First-principles data

formula & symmetry & functional & result \\
\hline
Zn$_{4}$AuAg$_{2}$ & Cmmm, No. 65 & DFT-r2SCAN & CIELAB lightness L* 88; colour parameter a* 4; b* 7; CIE 1976 a,b chroma 8 \\
Rb$_2$LiSb & Cmcm, No. 63 & r²SCAN+rVV10 & density-of-states mass of conduction electrons 0.20 mₑ; effective DOS N$_{c}$ (T = 300 K) 2.2e+18 per cm³; energy of the next conduction band above the lowest one 0.44 eV; hole effective mass m$_{h}$* 3.5 mₑ; density-of-states mass m$_{d}$* for holes 9.9 mₑ; N$_{V}$ (300 K) 7.8e+20 per cm³ \\
ZnCu$_{3}$Ba & P2$_{1}$/m, No. 11 & DFT-r2SCAN & Ba 5d partial density of states at the Fermi level per eV per Ba atom 0.75; Cu 3d partial density of states at the Fermi level per eV per Cu atom 0.084; Zn 3d partial density of states at the Fermi level per eV per Zn atom 0.009 \\
BiLuSe$_{3}$ & R3m, No. 160 & r²SCAN+rVV10 & average electron effective mass 0.35 mₑ \\